MgBe2As2 (space group P-3m1) / HSE06 hybrid DFT / calculated band gap 0.99 eV
Ba3SnN (space group P63/mmc) / r2SCANh / calculated band gap 0.00 eV
Ba3Ga2Al3 (space group P63/mmc) / r2SCAN meta-GGA / calculated band gap 0.00 eV
CsPN2 (space group Cmce) / HSE06 hybrid DFT / calculated band gap 4.06 eV